| Formula | Space group | Case | Functional | Remark | Result |
|---|---|---|---|---|---|
| VMo₂O₈ | No. 12 | on the lattice of TaMo2O8 | r²SCAN | - | net magnetic moment μ 0.1 μB per atom |
| ZnSnP14 | Pnma | -3% uniaxial strain along [010] | r²SCAN | - | average volume per atom 21 A^3/atom |
| Ni₃Ir₂Co₅ | No. 156 | - | vdW-DF-cx | doubtful: it includes the strain energy of another functional's geometry | E_form 0.1 eV/atom |
| SrScAg2Ga2 | P-3m1 | - | optB86b-vdW | - | density of states N(E) averaged over approximately EF ± 0.2 eV 0.526 states/eV per atom |
| Mn₂AgSnS₄ | No. 82 | - | GGA-PBEsol | - | computed Eg 0.0 eV |
| FrCrTe₂ | No. 166 | on the lattice of FrCrSe2 | HSE | - | G_Hill 34.20 GPa; Hill-averaged Young's modulus 90.02 GPa; C11 123.7 GPa; C12 47.17 GPa; C13 65.41 GPa; C33 136.4 GPa |
| CrWN₂ | No. 25 | -1.6% biaxial strain in the (001) plane | GGA-PBEsol | - | average volume per atom 9 A^3/atom |
| ordered Ba₀.₅Sr₀.₅TlI₃ | No. 146 | +3% uniaxial strain along [0001] | PET-MAD-S 1.6+D3(BJ) (machine-learned potential) | - | average volume per atom 49 A^3/atom |
| BaLi₂Si | No. 194 | - | TM | - | density of states N(E) averaged over approximately EF ± 0.2 eV 0.298 states/eV per atom |
| HfTiSSe3 | Pm | +1.5% shear strain between [010] and [100] | rev-vdW-DF2 | - | density of states N(E) averaged over approximately EF ± 0.2 eV 0.182 states/eV per atom; elastic strain energy 0.223 meV per atom; σ_shear 0.209 GPa |
| ThFe₂Si₂ | No. 139 | -3.6% uniaxial strain along [100], other dimensions held | PET-OMat-S (machine-learned potential) | - | frequency of the lowest Γ-point optical mode (negative values denote imaginary frequencies) 137.6 cm^-1 |
| Mo4CrMn3 | P4/mmm | +1% biaxial strain in the (001) plane | MACE-MPA-0 (machine-learned potential) | - | average volume per atom 14 A^3/atom |
| Ta6MoW4Cu | Imm2 | - | HSE | - | density of states N(E) averaged over approximately EF ± 0.4 eV 0.620 states/eV per atom |
| wurtzite SiGe | P63mc | - | GFN1-xTB (tight binding) | - | average volume per atom 23 A^3/atom |
| TaIrCuAl₅ | No. 156 | - | PET-OMat-S (machine-learned potential) | - | average volume per atom 16 A^3/atom |
| BaAuGa₂ | No. 63 | - | r2SCAN+SOC | - | average volume per atom 25 A^3/atom |